Crystal	Case	Method	Ground-state QTAIM charge of Al [e]	Q_Bader of Al (final state, incl. core-hole charge) [e]
clean α-Al₂O₃(0001) slab	surface Al atom (bonded to 3 O, and to N of the adsorbate; 0.3 Å above the adsorbate-free surface's top heavy atom) beside intact adsorbed pyridine, coverage 0.73 per nm²	r2SCAN on r2SCAN+rVV10 geometries	2.47	2.95